With PET-MAD-S 1.6 (machine-learned potential), we obtain for Cs2Rb4Au6Sb3As (No. 6) a shear modulus (Hill average) of 8.02 GPa, a Young's modulus (Hill average) of 21.27 GPa, a highest zone-centre vibration of the computed cell of 209.5 cm⁻¹, an energy of mixing from CsRb2Au3Sb2 and CsRb2Au3As2 in the R-3m structure of -0.505 meV/atom, a Poisson's ratio (Hill average) of 0.327 and a longitudinal speed of sound in a polycrystal of 2.128 km/s. With PBEsol, we obtain for Nb5Cu4Si4 (No. 87) a density of states within about 0.4 eV of the Fermi level of 0.340 states/eV per atom. Calculations on Nb2Rh3Zn (P4/mmm) with MS0 yield a density of states within about 0.4 eV of the Fermi level of 0.746 states/eV per atom. With r²SCAN, we obtain for a neutral vacant vanadium site (Va_V) in Zr2Ti2VC5 (No. 166) (40-atom cell) a mean outward shift of the defect site's first shell of neighbours of 0.076 Å and a largest shift of a host atom of 0.091 Å.